## In$_7$Au$_2$Ba$_3$ [C2/m, No. 12], B$_{i}$[0] center, 36-atom cell
r²SCAN results
density of states within about 0.4 eV of the Fermi level: 0.420 states/eV per atom

## VSn2NbS8 [P2/m], Cl substituting for S (site 2 of 4), 1 in 16
rVV10 results
density of states within about 0.4 eV of the Fermi level: 0.268 states/eV per atom
spin polarisation near the Fermi level: 41.85 %
net spin moment of the cell: 4.703 μB
largest spin moment on one atom: 1.649 μB

## Ga$_8$PdMg$_2$ [Cmmm, No. 65], In$_{Ga}$ center (site 1 of 3), 1 in 24
GGA-PBEsol results
density of states within about 0.4 eV of the Fermi level: 0.363 states/eV per atom

## AgPdPtMg [Pmmm, No. 47], Pd$_{Mg}$[0] center, 32-atom cell
GGA-PBEsol results
density of states within about 0.4 eV of the Fermi level: 0.500 states/eV per atom

## HfV5 [P2/m]
SOGGA results
density of states within about 0.4 eV of the Fermi level: 1.597 states/eV per atom

## CuRh$_2$Nb [P4/mmm, No. 123], B$_{i}$[0] center, 32-atom cell
GGA-PBEsol results
density of states within about 0.4 eV of the Fermi level: 0.622 states/eV per atom

## W$_3$CrTa$_4$N$_4$ [I4mm, No. 107]
HSE results
density of states within about 0.4 eV of the Fermi level: 0.227 states/eV per atom
shear modulus (Hill average): 206.5 GPa
Young's modulus (Hill average): 516.3 GPa
energy of mixing from TaCrN and TaWN in the P4/nmm structure: 6.946 meV/atom
Poisson's ratio (Hill average): 0.250
longitudinal speed of sound in a polycrystal: 6.228 km/s

## Sn$_4$VS$_5$Se$_5$ [P3m1, No. 156], Li$_{i}$[0] center, 45-atom cell
r2SCAN+D3(BJ) results
density of states within about 0.4 eV of the Fermi level: 0.282 states/eV per atom
spin polarisation near the Fermi level: 51.98 %

## Cu$_5$Pt$_2$Ge [Pbam, No. 55]
HISS results
density of states within about 0.4 eV of the Fermi level: 0.221 states/eV per atom

## ZrTa3Al2C2 [P3m1]
mBEEF results
density of states within about 0.4 eV of the Fermi level: 0.311 states/eV per atom

## C14 YOs2 [P63/mmc], Ca substituting for Y, 8.33% Ca
GGA-PBEsol results
density of states within about 0.4 eV of the Fermi level: 0.935 states/eV per atom

## A15 W$_3$Si [Pm$\bar{3}$n, No. 223]
HSE results
density of states within about 0.4 eV of the Fermi level: 0.353 states/eV per atom